structurally distorted (100)-oriented cubic TaN with a bare surface, surface Ta atom (bonded to 5 N, and to Cl of the adsorbate; 0.5 Å below the adsorbate-free surface's top heavy atom; one of 4 alike) beside reacted GeCl4 (split into Cl2Ge (on Ta) and 2 × Cl (on Ta)), adsorbate coverage of 0.65 per nm² by RPBE ΔSCF on r²SCAN+rVV10 geometries (remark: its lab check passed, but had no case like this; the thin slab distorts; the surface is metastable, as it has a lower form; the slab is probably too thin, so it may be 0.4 eV off; its calibration, in a metal, may not carry over; other products may be lower) => Ta 4f7/2 binding energy (referenced to the Fermi level, calibrated to one measured line) 23.92 eV
bare Ta(110), surface Ta atom (bonded to H and 10 Ta, and to C of the adsorbate; 0.1 Å above the adsorbate-free surface's top heavy atom) beside intact adsorbed SiMe3(NHSiMe3), coverage 0.81 per nm² by r²SCAN ΔSCF on r²SCAN+rVV10 geometries (remark: its lab check passed, but had no case like this) => Ta 4f7/2 binding energy (referenced to the Fermi level, calibrated to one measured line) 22.04 eV, E_B(Ta 4f7/2) − E_B(substrate Ta 4f7/2) 0.47 eV, Ta 4f7/2 BE shift from the substrate line (initial-state part only) 0.62 eV, final-state component of the Ta 4f7/2 CLS (referenced to the substrate line) -0.15 eV
bare C54-TiSi2(001), Ta atom (bonded to 4 N, and to 2 Si of the surface) of intact adsorbed Ta(NtBu)(NEt2)3, coverage 0.64 per nm² by r²SCAN ΔSCF on r²SCAN+rVV10 geometries (remark: its lab check passed, but had no case like this; the thin slab distorts; the surface is metastable, as it has a lower form; partly dissociated, with a bond stretched by over 18%; its calibration, in a metal, may not carry over; at best metastable, as a reacted form is lower; a bond of the surface opens; less sure for a transition metal in a compound) => Ta 4f7/2 binding energy (referenced to the Fermi level, calibrated to one measured line) 23.93 eV
hydroxyl-covered hexagonal La2O3(0001) bearing 10.0 OH groups per square nanometer, Ta atom (in C12H29N3Ta; bonded to 3 N, and to 2 O of the surface) of the adsorbed product of the step O-H* + Ta(NtBu)(NEt2)3 → O-Ta(NtBu)(NEt2)2* + HNEt2, adsorbate coverage of 0.83 per nm² by PBEsol ΔSCF on r²SCAN+rVV10 geometries (remark: its lab check passed, but had no case like this; one of several forms of this termination; the surface is metastable, as it has a lower form; its calibration, in a metal, may not carry over; the product may have lower forms; a little less sure, as it converged slowly; less sure for a transition metal in a compound) => BE(Ta 4f7/2) relative to E_vac of the surface prior to adsorption (single-line experimental calibration) 27.31 eV